[DD-PBE0 on HSE06 geometries] monoclinic ZrO2, As_Zr center, charge 0, spin 1/2, about C1 symmetry, nucleus: O with 1 As at 1.81 Å and 2 Zr at 2.16 to 2.21 Å, 1.81 Å from the atom with the most spin (remark: this charge is never the stable one): ¹⁷O A_iso = -43.3 MHz, uniaxial hyperfine constant b of the oxygen-17 nucleus (A∥ = a + 2b) = -22.1 MHz, electric quadrupole interaction constant eQV_zz/h of O-17 = -6.40 MHz, spin density integrated over the atom's Voronoi cell = 0.126 electrons